With PBEsol, we obtain for orthorhombic ordered Mg₀.₇₅Cd₀.₂₅O (space group Pmmm, orthorhombic) a volume of 10.4 Å³ per atom. Calculations on cubic PbZn₃Te₄ (space group P4̄3m, cubic) with HISS+SOC yield a calculated smallest direct gap of 1.682 eV and a hole mass (harmonic mean over directions) of 0.372 m_e.